Calculations on Sc2TiPt3 in Immm with r²SCAN yield a surface energy of the lowest termination of the easiest face of 1.29 J/m² and a work function of the lowest termination of the easiest face of 3.64 eV.